When Mn2Fe5Co in P-6m2, no. 187 is calculated with r²SCAN (remark: doubtful), the magnetization M is 2.9 Bohr magnetons per atom.
When the (10-10) Ti6InSb2 surface in P-62m, no. 189 (thickness t = 12.5 Å) is calculated with GGA-PBEsol, the calculated electronic band gap is 0.0 eV.
We ran GGA-PBEsol on Ba2CuTeO6 in I4/mmm, no. 139 (remark: doubtful: the moment doesn't fit the electron count, so bands are partly filled on this k-mesh) and found that its electronic density of states near the Fermi level (within about 0.4 eV) is 0.243 states/eV per atom and its maximum spin magnetic moment on a single atom is 0.583 Bohr magnetons.
We ran r2SCAN+rVV10 on neutral Si_Ni in Ca3Ni4Si4 in I-43m, no. 217 (33-site supercell) and found that its electronic density of states near the Fermi level (within about 0.4 eV) is 0.440 states/eV per atom.
When a neutral O vacancy (site 2 of 2) in TiBiAl2O6 in R3 (40-atom cell, from the pure elements) is calculated with r²SCAN (remark: doubtful: the run may have ended in a false, metastable or unconverged electronic or spin state), the defect formation enthalpy ΔH_f is 5.0 eV.
We ran HISS on a freestanding sheet of ordered Hf0.5Zr0.5S2 in C2/m, no. 12 (thickness of 2 layers) and found that its EA is 5.1 eV.
We ran HISS+SOC on the (11-20) ScInSe2 surface in R3m, no. 160 (thickness t = 3.8 Å) and found that its calculated electronic band gap is 2.9 eV.
We ran AM05+U on Sr3ScTi2O9 in P-3m1 and found that its electronic density of states near the Fermi level (within about 0.4 eV) is 0.412 states/eV per atom.
When the (100) SrAuCuSi2 surface in I-4m2, no. 119 (thickness t = 6.4 Å) is calculated with WC, the work function Φ is 3.5 eV.
We ran WC on Ag2GeS2Se in Cmc21 (remark: doubtful: it includes the strain energy of another functional's geometry) and found that its formation energy per atom is -0.2 eV/atom.
When Pd4Au4Ag in I4/mmm, no. 139 is calculated with PET-MAD-S 1.6 (machine-learned potential), the C44 is 43.85 GPa, the Poisson's ratio (Voigt–Reuss–Hill average) is 0.380, the polycrystalline longitudinal elastic wave velocity v_l is 3.487 km/s, the S-wave velocity of the polycrystalline material is 1.535 km/s and the θ_D from the mean sound velocity is 203.1 K.
We ran HSE on the (010) surface of BaSnS3 in Pnma (7.9 Å film) and found that its calculated direct gap E_g,dir is 2.435 eV.
When Ir_Hf in zircon-type hafnium(IV) silicate (1 in every 8 substituted) is calculated with r2SCAN+D3(BJ), the calculated HOMO-LUMO energy gap ΔE_HL is 0.655 eV.
We ran r2SCAN+rVV10 on YIr3 in C2/m, no. 12 and found that its calculated electronic band gap is 0.0 eV. In the lab, YIr3 (R-3m) shows a band gap of 0 eV (a metal, no gap).
We ran r2SCAN+rVV10 on the (100) Mg2Sn2GeO8 surface in C2/m, no. 12 (thickness t = 10.0 Å) and found that its VBM depth below vacuum is 6.6 eV.
When Pb_Na (next to 3 F and 3 O) in Na2BSO4F3 in P-1, no. 2 (1 in every 8 substituted) is calculated with GGA-PBEsol, the unit cell dimension a is 6.911 angstrom, the unit-cell edge length b is 6.788 angstrom, the unit-cell edge length c is 6.721 angstrom, the average bond length at the dopant site (6 nearest neighbors) is 2.734 angstrom and the relative change in mean atomic volume is 9.320 %.
When neutral V_Eu in EuRhSi3 in I4mm, no. 107 (25-site supercell) is calculated with HSE12, the electronic density of states near the Fermi level (within about 0.4 eV) is 0.345 states/eV per atom, the degree of spin polarisation around E_F is 2.73 %, the net μ_spin per cell is 27.64 Bohr magnetons and the maximum spin magnetic moment on a single atom is 6.880 Bohr magnetons.
When SmCuSi in P63/mmc is calculated with TM (remark: doubtful: it includes the strain energy of another functional's geometry), the formation energy per atom is -0.5 eV/atom.
When Ca6HfS8 in Fm-3m, no. 225 is calculated with GW (G₀W₀@r2SCAN), the calculated electronic band gap is 4.2 eV.
We ran r2SCAN+D3(BJ) on neutral V_Te (next to 3 Cd and 1 Zn) in Cd2SnZn2Te5 in Cm, no. 8 (30-site supercell) and found that its calculated maximum bandgap in the neighbourhood of the Fermi energy is 0.743 eV and its calculated HOMO-LUMO energy gap ΔE_HL is 0.743 eV.
When the (11-20) surface of TaV3Ga2C2 in P3m1 (7.4 Å film) is calculated with BLYP (remark: doubtful: it includes the strain energy of another functional's geometry), the E_surf is 2.1 J/m2.
We ran LDA on the (100) ordered CdS0.8Se0.2 surface in I-4, no. 82 (thickness t = 13.9 Å) and found that its EA is 5.1 eV.
We ran r²SCAN on the (001) surface of La3Ag3In in P-1 (14.6 Å film) and found that its electronic density of states near the Fermi level (within about 0.2 eV) is 0.910 states/eV per atom.
We ran rVV10 on W2Mo3S9Se in Cm (remark: without LO-TO splitting) and found that its highest Γ-point phonon frequency is 428 cm⁻¹.
We ran HSE on NaAcTe2 in R-3m, no. 166 and found that its formation energy per atom is -1.6 eV/atom.
We ran GGA-PBEsol on Ga substituting for Zn in a sheet of SnZnSSe (1 in 9) (remark: doubtful: the cell isn't fully relaxed) and found that its net μ_spin per cell is 0.991 Bohr magnetons and its maximum spin magnetic moment on a single atom is 0.057 Bohr magnetons.
We ran r2SCAN+SOC on Cd_Ga (next to 6 Mg and 3 Sc) in MgScGa in P31m, no. 157 (1 in every 9 substituted) and found that its electronic density of states near the Fermi level (within about 0.4 eV) is 0.348 states/eV per atom.
When Zr8GaCo3 in P422, no. 89 is calculated with r2SCAN+rVV10, the cell volume per atom is 19 Å3/atom.
We ran r2SCAN+SOC on Sn substituting for As in Tl2BiAsTe4 in P2/m (1 in 4) (remark: doubtful: it includes the strain energy of another functional's geometry) and found that its substitution energy E_sub is -0.7 eV.
When Co_Al in Ca3Al3Si2NbO14 in P321, no. 150 (1 in every 6 substituted) is calculated with PBEsol+DMFT, the largest persistent d-electron local moment in the paramagnet is 3.678 Bohr magnetons and the maximum instantaneous local moment of a d shell is 3.715 Bohr magnetons.
When the (110) Hf3Zr2CN4 surface in I4/mmm, no. 139 (thickness t = 6.8 Å) is calculated with HSE12s (remark: doubtful: it includes the strain energy of another functional's geometry), the E_surf is 1.6 J/m2.
When Zr_Hf in HfTi4Al2C3 in R3m, no. 160 (1 in every 4 substituted) is calculated with GGA-PBEsol, the substitution energy E_sub is 0.1 eV.